Computed values

Q: What does DFT-PBEsol give for zinc ejected from its site in the GaAs lattice?
A: The pair's relaxation volume is -5.61 Å³.

Q: What does DFT-PBEsol give for cadmium ejected from its site in the InSb lattice?
A: The pair's relaxation volume is -23.2 Å³.

Q: What does DFT-PBEsol give for knock-on displacement of Cd in AlAs at a strain of −2.5%?
A: The pair's relaxation volume is -11.8 Å³.